First-principles data

Formula	Case	Functional	Remark	Result
tBuNH2 adsorbed on amorphous SiO2 with 4.1 OH per nm²	coverage 0.69 per nm², intact	r2SCAN+rVV10	one small patch, and a learned potential made the glass; the surface is metastable, as it has a lower form; at best metastable, as a reacted form is lower in r2SCAN+rVV10	shortest hydrogen bond donated by surface O-H groups, H···N distance 1.45 Å; maximum adsorption-induced C–N bond length change 0.018 Å
NMe3 adsorbed on hydroxylated α-Al2O3(0001), with 15.3 bridging OH per nm²	coverage 0.73 per nm², intact	r2SCAN+rVV10	-	shortest hydrogen bond donated by surface O-H groups, H···N distance 1.85 Å
NH2 adsorbed on β-Si3N4(0001) with 6.0 NH2 and 6.0 NH per nm²	coverage 0.67 per nm², intact	r2SCAN+rVV10	-	min. d(H···N), H-bond with surface N-H as the donor 2.14 Å; maximum adsorption-induced N–H bond length change 0.004 Å
Hf(MeCp)2Me(OMe) adsorbed on Si(100)-(2×1), with one OH and one H on each dimer, and every OH on the same side of the row	coverage 0.42 per nm², intact	r2SCAN+rVV10	-	min. d(H···O), H-bond with surface O-H as the donor 1.74 Å; maximum adsorption-induced Hf–O bond length change 0.102 Å; maximum adsorption-induced C–O bond length change 0.038 Å; maximum adsorption-induced Hf–C bond length change -0.038 Å
trimethyl(pyrrolidino)silane adsorbed on 4H-SiC(0001), with one OH on each top Si atom	coverage 1.02 per nm², intact	r2SCAN+rVV10	an idealized termination	shortest hydrogen bond donated by surface O-H groups, H···N distance 1.91 Å; maximum adsorption-induced Si–N bond length change 0.033 Å; maximum adsorption-induced C–N bond length change 0.030 Å